First-principles data

La2Ni3Ir (space group R-3m), element: H | r²SCAN | calculated band gap once filled with H: 0.00 eV